Simulation summary

compound  system  method  remark  isotropic ¹⁷⁷Hf hyperfine coupling a [MHz]  axial ¹⁷⁷Hf hyperfine coupling b (A∥ = a + 2b) [MHz]
monoclinic hafnium dioxide  manganese dopant on a hafnium site (Mn_Hf), charge 0, spin 3/2, about C1 symmetry, nucleus: Hf with 7 O at 2.04 to 2.22 Å, 3.1 Å from the atom with the most spin  PBEsol on HSE06 geometries  hardly checked against measurements for such a metal; the isotropic part lacks core polarization  9.77  0.67